According to LDA, monoclinic CsRbPb2STe2 (Cm) (remark: doubtful: it includes the strain energy of another functional's geometry) has a ΔH_mix relative to Cs2Pb2STe2 (C2/m) and Rb2Pb2STe2 (C2/m) of 3.041 meV atom⁻¹.